K2SnCd2Te4 (C2/m, monoclinic)
functional: DFT-LDA
cell volume per atom: 32.2 Å^3/atom

ordered Mg0.75Zn0.25O (R-3m, rhombohedral), -1.5% uniaxial strain along [0001]
functional: PET-OMat-S (machine-learned potential)
cell volume per atom: 9.7 Å^3/atom